According to DFT-HSE06, the Si(B)–O(N) center in BN in F-43m, no. 216 (charge +1, spin 1/2, about Cs symmetry, nucleus: B with 4 N at 1.56 to 1.58 Å, 2.44 Å from the atom with the most spin) (remark: this charge is never the stable one) has an e²qQ/h for ¹¹B of 0.23 MHz, an EFG asymmetry (Vxx − Vyy)/Vzz of 0.22, a spin density integrated over the atom's Voronoi cell of 0.005 electrons, a site-projected net spin of s character (PAW sphere) of 0.001 electrons and a net p-electron spin within the atom's projector augmented-wave sphere of 0.001 electrons.

According to r2SCAN on HSE06 geometries, the P(Si)–B(Si) center in zircon-type HfSiO4 (charge +1, spin 1/2, about Cs symmetry, nucleus: B with 4 O at 1.45 to 1.62 Å, part of the defect, 1.62 Å from the atom with the most spin) has an e²qQ/h for ¹¹B of 1.55 MHz and a spin density integrated over the atom's Voronoi cell of -0.017 electrons.

At the DD-PBE0 on HSE06 geometries level, B on Si's site next to interstitial Ni in diamond cubic Si in Fd-3m (charge 0, spin 1/2, about Cs symmetry, nucleus: B with 4 Si at 2.07 to 2.17 Å and 1 Ni at 2.10 Å, part of the defect, 2.1 Å from the atom with the most spin) (remark: another electronic state than HSE06's; the sign means little, as η is near 1) shows an e²qQ/h for ¹¹B of -0.35 MHz.

At the r2SCAN on HSE06 geometries level, the F(C)–B(Si) center in 4H-SiC in P6_3mc, no. 186 (4H polytype, charge +1, spin 1/2, on the hexagonal site of Si and the quasi-cubic site of C, about C1 symmetry, nucleus: B with 3 C at 1.63 to 1.64 Å, part of the defect, 3.68 Å from the atom with the most spin) (remark: this charge is never the stable one) shows an e²qQ/h for ¹¹B of 4.01 MHz and a spin density integrated over the atom's Voronoi cell of 0.050 electrons.

According to DFT-HSE06, the Sc(Mg)–B(Mg) center in B1 MgO (charge -1, spin 1/2, about Cs symmetry, nucleus: B with 1 O at 1.37 Å, 2 Mg at 2.33 Å and 1 Sc at 2.38 Å, part of the defect and with the most spin) has an e²qQ/h for ¹¹B of 4.16 MHz, an EFG asymmetry (Vxx − Vyy)/Vzz of 0.23, a spin density integrated over the atom's Voronoi cell of 0.581 electrons, a site-projected net spin of s character (PAW sphere) of 0.057 electrons and a net p-electron spin within the atom's projector augmented-wave sphere of 0.262 electrons.